Calculated properties

* cubic KEuTa2O6 in #225: DFT-r2SCAN bulk modulus B0 208 GPa
* perovskite NaSbO3 in Pnma: DFT-r2SCAN bulk modulus B0 150 GPa
* hexagonal LiRh6SiP3 in #187: DFT-r2SCAN bulk modulus B0 214 GPa
* tetragonal Co5Be4Si in #83: DFT-r2SCAN bulk modulus B0 227 GPa
* orthorhombic Sr2Al2O5 in #46: DFT-r2SCAN bulk modulus B0 140 GPa
* Al3BO6 in P-1: DFT-r2SCAN bulk modulus B0 215 GPa
* orthorhombic HgCo2O4 in #51: DFT-PBE bulk modulus B0 47 GPa
* Cr5ReB4 in Amm2: DFT-r2SCAN bulk modulus B0 300 GPa